DFT results

Q: What does PET-OMAD-S (machine-learned potential) give for a neutral Pb vacancy in rucklidgeite (PbBi2Te4) (R-3m) (28-atom cell, from the pure elements) (remark: doubtful: it includes the strain energy of another functional's geometry)?
A: The formation energy is 1.57 eV.

Task: estimate the GGA-PBE result for ordered Mg₀.₅Cd₀.₅S₀.₅Te₀.₅ (P3m1).
Answer: lattice parameter a 4.393 angstrom, unit cell dimension c 7.134 angstrom, density 4.128 g cm⁻³, average distance from each atom to its closest neighbor 2.576 angstrom and mean interatomic distance between tellurium and its 4 nearest neighbouring atoms 2.780 angstrom

Task: estimate the GGA-PBEsol result for a neutral H interstitial in TaSiAs (P4/nmm) (24-atom cell, from the pure elements) (remark: doubtful: it includes the strain energy of another functional's geometry).
Answer: formation energy 1.06 eV

Task: estimate the PBE+D3 result for a P(S) center (site 1 of 2) in SnSSe (P3m1) (1 in 8) (remark: doubtful).
Answer: total spin magnetic moment of the cell 0.371 μ_B and largest local spin magnetic moment μ_spin 0.154 μ_B

Q: What does rev-vdW-DF2 give for TiTaSi₂(11-20) (R-3m) (3.6 Å film)?
A: The theoretical band gap is 0.00 eV.

Q: What does GGA-PBEsol give for the (010) surface of SrVN2 (P21/c) (7.3 Å film)?
A: The average distance from each atom to its closest neighbor is 1.945 angstrom, the height difference between the highest and lowest nuclei in the film is 5.945 angstrom and the separation of the closest pair of atoms is 1.703 angstrom.

Q: What does r2SCAN meta-GGA give for a C(N) center in ferroelectric NaNO₂ (12.5% C)?
A: The lattice parameter a is 3.461 angstrom, the b is 5.384 angstrom, the unit cell dimension c is 5.518 angstrom, the average bond length at the dopant site (2 nearest neighbors) is 1.244 angstrom and the relative change in mean atomic volume is 0.484 %.

Q: What does r2SCAN meta-GGA give for Ca3MgSe4 (Pm-3m)?
A: The hole effective mass (harmonic mean over directions) is 0.394 m_e, the G_Hill is 37.22 GPa, the Young's modulus (Voigt–Reuss–Hill average) is 90.94 GPa, the ΔE_mix vs. Fm-3m MgSe and Fm-3m CaSe is 47.82 meV atom⁻¹, the Poisson's ratio (Hill) is 0.222 and the aggregate compressional wave velocity VP is 5.214 km/s.

As measured, bulk GaN (zincblende, F-43m) has a band gap of 3.24 eV (300 K, direct).
Q: What does HSE06@PBE give for zinc-blende GaN(110) (9.5 Å film)?
A: The theoretical direct band gap is 2.840 eV.

Task: estimate the GGA-PBE result for a Hf(Ta) center in ferroelectric LiTaO₃ (1 in 8).
Answer: lattice parameter a 5.206 angstrom, unit cell dimension c 14.00 angstrom, average bond length at the dopant site (6 nearest neighbors) 2.076 angstrom and relative change in mean atomic volume 1.050 %

Q: What does PET-MAD-S 1.6 (machine-learned potential) give for Al2GaBAs4 (P-42m)?
A: The K0 is 78 GPa.

Q: What does GGA-PBE give for Te (Pm-3m)?
A: The density of states N(E) averaged over approximately EF ± 0.2 eV is 0.575 states/eV per atom and the mean magnitude of the group velocity on the Fermi surface is 15.55 10⁵ m/s.

Task: estimate the rev-vdW-DF2 result for AlIn₂Ga₉N₁₂ (Cm) (remark: doubtful: it includes the strain energy of another functional's geometry).
Answer: formation energy -0.54 eV per atom

Q: What does GGA-PBEsol give for the (101) surface of CoSn2 (I4/mcm) (10.2 Å film)?
A: The average distance from each atom to its closest neighbor is 2.599 angstrom, the height difference between the highest and lowest nuclei in the film is 8.875 angstrom and the separation of the closest pair of atoms is 2.520 angstrom.

Task: estimate the PET-MAD-S 1.6 (machine-learned potential) result for the (11-20) surface of In2Ga2PAs3 (R3m) (4.1 Å film).
Answer: surface energy γ 0.48 J/m²

Task: estimate the GGA-PBE result for a Sb(Te) center (6-fold site) in a sheet of Bi₂Te₃ (1 in 21).
Answer: E_vac − EF 5.27 eV